DFT results

grain boundary diffusion of Pt along the Σ5 (210)[001] symmetric tilt grain boundary in fcc Ir by RPBE (remark: the same calculation in r2SCAN missed its lab check) => substitutional platinum energy relative to the most stable platinum state there 0.00 eV, energy of substitutional Pt paired with an Ir-site vacancy, relative to the lowest-energy Pt state there 1.23 eV, interstitial or interstitialcy Pt defect energy, with the most stable Pt state there as zero 1.74 eV
Pt diffusion along the (10-12)[1-210] symmetric tilt grain boundary in hcp Ru by RPBE (remark: the same calculation in r2SCAN missed its lab check) => substitutional platinum energy relative to the most stable platinum state there 0.00 eV, energy of substitutional Pt paired with an Ru-site vacancy, relative to the lowest-energy Pt state there 1.19 eV
Pt GB diffusion in fcc Cu (along the Σ3(111)[1-10] STGB) by DFT-r2SCAN (remark: this method missed its lab check) => substitutional platinum energy relative to the most stable platinum state there 0.00 eV, energy of substitutional Pt paired with an Cu-site vacancy, relative to the lowest-energy Pt state there 1.12 eV